{"formula": "gas-phase reaction Rh(thd)(cod) → Rh(cod) + thd", "case": "cod: 1,5-cyclooctadiene, thd: 2,2,6,6-tetramethyl-3,5-heptanedionato", "xc": "PBE0-D3(BJ)", "Rh-O bond length to the leaving ligand in the reactant [Å]": 2.032, "total bond order to the leaving ligand (Wiberg-Mayer analysis)": 0.69, "total Bader charge of the departing ligand in the reactant complex [e]": -0.63, "D_e to unrelaxed fragments [kJ/mol]": 492}